With r2SCAN+rVV10, we obtain for the reaction Si-CH3 + CH3OH → Si-OCH3 + CH4 of one molecule with one Si-CH3 bond in organosilicate glass (SiCOH) with two methyl groups to three Si (modelled as Si27C18O45H54) (at one 1.83 Å bond picked for a low transition state, with the attacked Si bonded to 3 O and 1 C, and the leaving C to 3 H and 1 Si at angles of 111°, 111° and 111° to the bond, with the molecule beside it, before it reacts) (remark: the glass is a bond-switching model) a distance between the attacked Si and the leaving C of 1.83 angstrom, a distance between the attacked Si and the O of the molecule of 4.34 angstrom, a distance of the transferred hydrogen atom from the molecule's oxygen atom of 0.97 angstrom and an interatomic distance between the departing C and the migrating H of 4.11 angstrom.